Calculated properties

| crystal | symmetry | system | theory | calculated E_gap [eV] |
|---|---|---|---|---|
| SmNi2B2C | I4/mmm | (100) surface, 5.4 Å film | DFT-HSE06 | 0.00 |
| MnMo2V6(0 0 1) | C2/m, monoclinic | 6.3 Å film | MS1 | 0.00 |
| ScAgZrS4 | Imma | - | DFT-HSE06 | 1.43 |
| SnTaTi2 | P4/mmm, tetragonal | - | PBEsol+DMFT | 0.00 |
| HfLa2MgO6 | - | (11-20) slab, about 11 Å thick | HSEsol+SOC | 5.19 |
| Sc2Si3 | Fdd2 | (100) surface, 4.5 Å film | DFT-PBEsol | 0.00 |
| Ga4N2PSb | Amm2 | - | DFT-HSE06 | 0.00 |
| MnRhTe | F-43m | - | DFT-r2SCAN | 0.00 |